Calculated properties

When CoPtPd<sub>2</sub>Si<sub>4</sub> (Pm, no. 6) is calculated with r2SCAN, the average distance from the Pd site to its 10 nearest neighbors is 2.647 angstrom.
We ran r2SCAN on Pt2Pd2GeSi3 (Pm) and found that its average distance from the Pd site to its 10 nearest neighbors is 2.693 angstrom.